Calculated properties

Task: estimate the HSE06 result for Ti<sub>i</sub> in 4H-carborundum (P6<sub>3</sub>mc) (4H polytype, charge +1, spin 3/2, about C3v symmetry, nucleus: C with 4 Si at 1.84 to 1.98 Å and 1 Ti at 2.12 Å, 2.12 Å from the atom with the most spin, mean of 3 alike).
Answer: smallest-magnitude principal value of the ¹³C hyperfine tensor -0.60 MHz, intermediate-magnitude principal value of the ¹³C hyperfine tensor -1.39 MHz, principal ¹³C hyperfine coupling constant of largest magnitude -4.71 MHz and part of the ¹³C hyperfine constant a<sub>iso</sub> due to core-electron spin polarization -3.57 MHz

Q: What does HSE06 give for V<sub>C</sub> in carbon (C) (Fd-3m) (charge +1, spin 1/2, about C2v symmetry, nucleus: C with 4 C at 1.53 to 1.55 Å, 2.42 Å from the atom with the most spin, mean of 2 alike)?
A: The smallest-magnitude principal value of the ¹³C hyperfine tensor is 22.1 MHz, the intermediate-magnitude principal value of the ¹³C hyperfine tensor is 22.1 MHz, the principal ¹³C hyperfine coupling constant of largest magnitude is 34.6 MHz and the part of the ¹³C hyperfine constant a<sub>iso</sub> due to core-electron spin polarization is -3.91 MHz.